Calculated properties

According to HSE06, Ni substituting for Al (next to 8 Al and 4 Ti) in TiAl2 in I41/amd (1 in 16) has an energy of substitution of -0.07 eV. According to r2SCAN, Mg-site Cd (14-fold site) in Mg₈YZn₄ in I4/mmm, No. 139 (substitution level 1/32) has an energy of substitution of -0.10 eV. At the r2SCAN level, Au-site Ag (12-fold site) in MgAu₅Bi in P4/mmm, No. 123 (substitution level 1/20) shows an energy of substitution of 0.17 eV. At the r2SCAN+SOC level, Hf-site Nb (site 1 of 2) in Hf₂InC in R3m, No. 160 (substitution level 1/14) (remark: doubtful: it includes the strain energy of another functional's geometry) shows an energy of substitution of 0.57 eV.